According to r2SCAN+rVV10, orthorhombic InAlS$_3$ in Cmc2$_1$ has an average in-plane electron effective mass of 0.39 m_0.